{"formula": "Nb", "sg": "Im-3m", "case": "cleavage fracture on (111) planes, interlayer spacing 0.95 Å at the cleavage plane", "xc": "r²SCAN+rVV10 on r²SCAN geometries", "remark": "not checked against measurements; r2SCAN probably overstates the clean faces' magnetism", "work of cleavage into two relaxed (1×1) surfaces [J/m²]": 5.56, "unrelaxed cleavage energy (total for both faces) [J/m²]": 6.14, "critical stress σc for rigid cleavage, estimated at the r²SCAN peak-stress opening [GPa]": 31.4}
{"formula": "Hf", "sg": "P6_3/mmc", "case": "cleavage fracture on (11-20) planes, interlayer spacing 1.60 Å at the cleavage plane", "xc": "r²SCAN+rVV10 on r²SCAN geometries", "remark": "not checked against measurements; r2SCAN probably overstates the clean faces' magnetism", "work of cleavage into two relaxed (1×1) surfaces [J/m²]": 4.45, "unrelaxed cleavage energy (total for both faces) [J/m²]": 4.78, "critical stress σc for rigid cleavage, estimated at the r²SCAN peak-stress opening [GPa]": 21.5}
{"formula": "CuAl2", "sg": "I4/mcm", "case": "cleavage fracture on (001) planes, C16, cleavage between layers spaced 1.20 Å, outer layer Cu on one face and Al on the other", "xc": "RPBE on rescaled r²SCAN geometries", "remark": "not checked against measurements", "work of cleavage into two relaxed (1×1) surfaces [J/m²]": 2.28, "unrelaxed cleavage energy (total for both faces) [J/m²]": 2.54, "critical stress σc for rigid cleavage, estimated at the r²SCAN peak-stress opening [GPa]": 15.0}
{"formula": "Pd2Al3", "sg": "P-3m1", "case": "cleavage on the (10-10) plane, D513 structure, cut between atomic planes 1.22 Å apart, with Al outermost on one side and Pd and Al on the other, reconstructed in a cell of 5.16 × 8.43 Å", "xc": "RPBE on rescaled r²SCAN geometries", "remark": "not checked against measurements", "Griffith work of fracture after relaxation (both fracture surfaces together, lowest-energy structure identified by r2SCAN) [J/m²]": 2.39}
{"formula": "CdSe", "sg": "F-43m", "case": "cleavage fracture on (111) planes, fracture surfaces ending in Cd and Se layers respectively, originally 2.65 Å apart", "xc": "r²SCAN+rVV10 on r²SCAN geometries", "remark": "not checked against measurements; may depend on the slab's thickness", "work of cleavage into two relaxed (1×1) surfaces [J/m²]": 2.13, "unrelaxed cleavage energy (total for both faces) [J/m²]": 2.22}
{"formula": "InSb", "sg": "F-43m", "case": "cleavage fracture on (111) planes, stepped fracture surface, in-plane cell vectors of 9.27 and 9.27 Å at 60° to each other", "xc": "PBEsol on rescaled r²SCAN geometries", "remark": "not checked against measurements; may depend on the slab's thickness", "Griffith work of fracture after relaxation (both fracture surfaces together, lowest-energy structure identified by r2SCAN) [J/m²]": 0.983}
{"formula": "AlP", "sg": "F-43m", "case": "cleavage fracture on (100) planes, 5.47 Å × 5.47 Å simulation cell, separated along a stepped cut", "xc": "PBEsol on rescaled r²SCAN geometries", "remark": "not checked against measurements; may be of another magnetic state; may depend on the slab's thickness", "Griffith work of fracture after relaxation (both fracture surfaces together, lowest-energy structure identified by r2SCAN) [J/m²]": 2.79}
{"formula": "BP", "sg": "F-43m", "case": "cleavage on the (100) plane, cut between atomic planes 1.13 Å apart, with P outermost on one side and B on the other, reconstructed in a cell of 3.21 × 6.41 Å", "xc": "PBEsol on rescaled r²SCAN geometries", "remark": "not checked against measurements; may depend on the slab's thickness", "Griffith work of fracture after relaxation (both fracture surfaces together, lowest-energy structure identified by r2SCAN) [J/m²]": 4.74}
{"formula": "MgO", "sg": "Fm-3m", "case": "cleavage fracture on (211) planes, separated between two adjacent mixed Mg–O layers, originally 0.86 Å apart", "xc": "r2SCAN meta-GGA", "remark": "not checked against measurements; the clean faces are a reconstruction, which may need heat to form", "work of cleavage into two relaxed (1×1) surfaces [J/m²]": 6.28}
{"formula": "NiGa", "sg": "Pm-3m", "case": "cleavage on the (100) plane, with a stepped cut in a cell of 4.07 × 4.07 Å", "xc": "r²SCAN+rVV10 on r²SCAN geometries", "remark": "not checked against measurements; r2SCAN probably overstates the clean faces' magnetism", "Griffith work of fracture after relaxation (both fracture surfaces together, lowest-energy structure identified by r2SCAN) [J/m²]": 4.19}
{"formula": "CaO", "sg": "Fm-3m", "case": "cleavage fracture on (211) planes, 6.78 Å × 8.30 Å simulation cell, separated along a stepped cut", "xc": "r²SCAN+rVV10 on r²SCAN geometries", "remark": "not checked against measurements", "Griffith work of fracture after relaxation (both fracture surfaces together, lowest-energy structure identified by r2SCAN) [J/m²]": 3.82}
{"formula": "VSi2", "sg": "P6222", "case": "cleavage on the (10-11) plane, C40 structure, a corrugated cut whose sides interlock by 0.03 Å, with Si outermost on both sides", "xc": "r²SCAN+rVV10 on r²SCAN geometries", "remark": "not checked against measurements; r2SCAN probably overstates the clean faces' magnetism", "work of cleavage into two relaxed (1×1) surfaces [J/m²]": 4.82}
{"formula": "Ru", "sg": "P6_3/mmc", "case": "decohesion at a (0001) layer of interstitial hydrogen atoms, H areal density 7.9 nm⁻², i.e. 1 per 2 in-plane primitive cells, uncharged cell, interlayer spacing 2.13 Å at the cut", "xc": "PBEsol on rescaled r²SCAN geometries", "remark": "not checked against measurements", "ideal work of separation to form two relaxed surfaces [J/m²]": 4.93}
{"formula": "Ir", "sg": "Fm-3m", "case": "(111) cleavage through a layer of substitutional Se on Ir sites, Se areal density 3.91 nm⁻², i.e. 1 per 4 in-plane primitive cells, uncharged cell, interlayer spacing 2.22 Å at the cut", "xc": "RPBE on rescaled r²SCAN geometries", "remark": "not checked against measurements", "ideal work of separation to form two relaxed surfaces [J/m²]": 2.57}
{"formula": "ZrAl3", "sg": "I4/mmm", "case": "cleavage fracture on (101) planes, D023 structure, with a stepped cut in a cell of 8.00 × 9.06 Å at 77°", "xc": "r²SCAN+rVV10 on r²SCAN geometries", "remark": "not checked against measurements", "Griffith work of fracture after relaxation (both fracture surfaces together, lowest-energy structure identified by r2SCAN) [J/m²]": 3.95}
{"formula": "Ga2O3", "sg": "C2/m", "case": "cleavage fracture on (101) planes, prototype: β-Ga2O3, cell: b < c < a, beta = 104°, cut: corrugated, interlock: 1.27 Å, termination: Ga/Ga", "xc": "PBEsol on rescaled r²SCAN geometries", "remark": "not checked against measurements; may depend on the slab's thickness; the clean faces are a reconstruction, which may need heat to form", "work of cleavage into two relaxed (1×1) surfaces [J/m²]": 2.77}
{"formula": "Zr", "sg": "P6_3/mmc", "case": "cleavage fracture on (10-10) planes, interlayer spacing 1.87 Å at the cleavage plane", "xc": "r²SCAN+rVV10 on r²SCAN geometries", "remark": "not checked against measurements; r2SCAN probably overstates the clean faces' magnetism", "work of cleavage into two relaxed (1×1) surfaces [J/m²]": 3.94, "unrelaxed cleavage energy (total for both faces) [J/m²]": 3.99, "critical stress σc for rigid cleavage, estimated at the r²SCAN peak-stress opening [GPa]": 18.5}
{"formula": "Rh2Si", "sg": "Pnma", "case": "cleavage fracture on (001) planes, Co2Si-type, b < a < c, cleaved between atomic layers 0.80 Å apart, both faces Rh-terminated", "xc": "r2SCAN meta-GGA", "remark": "not checked against measurements; r2SCAN probably overstates the clean faces' magnetism", "work of cleavage into two relaxed (1×1) surfaces [J/m²]": 4.51, "unrelaxed cleavage energy (total for both faces) [J/m²]": 4.76, "theoretical cohesive strength for rigid-block separation [GPa]": 29.0, "separation δ at maximum traction [Å]": 0.52, "rigid decohesion energy per bond crossing the cleavage plane [eV]": 0.45}
{"formula": "Mo", "sg": "Im-3m", "case": "(100) cleavage through a layer of substitutional Ag on Mo sites, Ag areal density 2.52 nm⁻², i.e. 1 per 4 in-plane primitive cells, uncharged cell, interlayer spacing 1.58 Å at the cut", "xc": "r²SCAN+rVV10 on r²SCAN geometries", "remark": "not checked against measurements; r2SCAN probably overstates the clean faces' magnetism", "ideal work of separation to form two relaxed surfaces [J/m²]": 6.34}
{"formula": "Cu3Sn", "sg": "Pmmn", "case": "cleavage fracture on (100) planes, D0a structure, axes b < c < a, cut between atomic planes 1.35 Å apart, with Cu and Sn outermost on one side and Cu on the other", "xc": "PBEsol on rescaled r²SCAN geometries", "remark": "not checked against measurements", "work of cleavage into two relaxed (1×1) surfaces [J/m²]": 2.55, "unrelaxed cleavage energy (total for both faces) [J/m²]": 2.88, "critical stress σc for rigid cleavage, estimated at the r²SCAN peak-stress opening [GPa]": 17.0}
{"formula": "HfO2", "sg": "Pca21", "case": "cleavage on the (100) plane, polar orthorhombic structure, axes b < c < a, cut between atomic planes 0.17 Å apart, with O outermost on both sides", "xc": "r2SCAN meta-GGA", "remark": "not checked against measurements; may depend on the slab's thickness; not fully relaxed", "work of cleavage into two relaxed (1×1) surfaces [J/m²]": 3.44}
{"formula": "Co", "sg": "P6_3/mmc", "case": "cleavage fracture on (10-11) planes, interlayer spacing 1.56 Å at the cleavage plane", "xc": "DFT (PBEsol)", "remark": "not checked against measurements", "work of cleavage into two relaxed (1×1) surfaces [J/m²]": 5.74, "unrelaxed cleavage energy (total for both faces) [J/m²]": 5.78, "theoretical cohesive strength for rigid-block separation [GPa]": 38.9, "separation δ at maximum traction [Å]": 0.56, "rigid decohesion energy per bond crossing the cleavage plane [eV]": 0.57}
{"formula": "HfB2", "sg": "P6/mmm", "case": "cleavage fracture on (10-10) planes, isotypic with AlB2, step-containing separation plane, surface cell 4.69 Å × 4.69 Å, γ = 96°", "xc": "r²SCAN+rVV10 on r²SCAN geometries", "remark": "not checked against measurements; r2SCAN probably overstates the clean faces' magnetism", "Griffith work of fracture after relaxation (both fracture surfaces together, lowest-energy structure identified by r2SCAN) [J/m²]": 8.18}
{"formula": "SiC", "sg": "P6_3mc", "case": "cleavage fracture on (0001) planes, polytype: 6H, atomic plane spacing at cut: 1.89 Å, terminations: Si on one face, C on the other", "xc": "HSE06 on r²SCAN geometries", "remark": "not checked against measurements; may depend on the slab's thickness", "work of cleavage into two relaxed (1×1) surfaces [J/m²]": 7.20}
{"formula": "Ni2Si", "sg": "Pnma", "case": "cleavage fracture on (001) planes, Co2Si-type, b < a < c, cleaved between atomic layers 0.63 Å apart, both faces Ni-terminated", "xc": "RPBE on rescaled r²SCAN geometries", "remark": "not checked against measurements", "work of cleavage into two relaxed (1×1) surfaces [J/m²]": 3.53, "unrelaxed cleavage energy (total for both faces) [J/m²]": 3.75, "critical stress σc for rigid cleavage, estimated at the r²SCAN peak-stress opening [GPa]": 26.3}
{"formula": "Cu", "sg": "Fm-3m", "case": "(100) cleavage through a layer of substitutional Ga on Cu sites, Ga areal density 3.92 nm⁻², i.e. 1 per 4 in-plane primitive cells, uncharged cell, interlayer spacing 1.79 Å at the cut", "xc": "PBEsol on rescaled r²SCAN geometries", "remark": "not checked against measurements", "ideal work of separation to form two relaxed surfaces [J/m²]": 3.37}
{"formula": "ZrN", "sg": "Fm-3m", "case": "cleavage fracture on (110) planes, 4.59 Å × 6.49 Å simulation cell, separated along a stepped cut", "xc": "r²SCAN+rVV10 on r²SCAN geometries", "remark": "not checked against measurements; r2SCAN probably overstates the clean faces' magnetism", "Griffith work of fracture after relaxation (both fracture surfaces together, lowest-energy structure identified by r2SCAN) [J/m²]": 5.11}
{"formula": "PbSe", "sg": "Fm-3m", "case": "cleavage on the (111) plane, cut between atomic planes 1.78 Å apart, with Se outermost on one side and Pb on the other", "xc": "r²SCAN+rVV10 on r²SCAN geometries", "remark": "not checked against measurements; may depend on the slab's thickness", "work of cleavage into two relaxed (1×1) surfaces [J/m²]": 2.15, "unrelaxed cleavage energy (total for both faces) [J/m²]": 2.91}
{"formula": "MoSi2", "sg": "P6_222", "case": "cleavage fracture on (0001) planes, C40 phase, cleavage at an interlayer spacing of 2.19 Å, mixed Mo/Si termination on both faces", "xc": "PBEsol on rescaled r²SCAN geometries", "remark": "not checked against measurements; treated as a metal, though r2SCAN gives it a small gap", "work of cleavage into two relaxed (1×1) surfaces [J/m²]": 4.57, "unrelaxed cleavage energy (total for both faces) [J/m²]": 4.95, "critical stress σc for rigid cleavage, estimated at the r²SCAN peak-stress opening [GPa]": 36.7}